DFT results

According to rev-vdW-DF2, H transfer from N2H4* to Me-amd* to form HMe-amd* and NH2NH* on Ru(10-15) (HMe-amd: N,N'-dimethylacetamidine, Me-amd: N,N'-dimethylacetamidinate) (remark: this method missed its lab check) has an energy barrier measured from the isolated adsorbed reactants of 0.89 eV. According to rev-vdW-DF2, the reaction Mo(CH2CHCH2)Cp(CO)2* + O* → Mo(CH2CCH2)Cp(CO)2* + OH* on Mo(111) (remark: this method missed its lab check) has an energy barrier measured from the isolated adsorbed reactants of 0.99 eV.